First-principles data

- NiAs-type TiAs (P63/mmc), at 8 GPa: r2SCAN density of states within about 0.2 eV of the Fermi level 0.713 states/eV per atom, mean Fermi velocity 3.341 10⁵ m/s, Drude plasma energy (mean over directions) 3.675 eV, Drude plasma energy (in the basal plane) 3.190 eV, Drude plasma energy (along c) 4.489 eV, resistivity times mean free path, ρλ (mean over directions) 12.72 10⁻¹⁶ Ω m²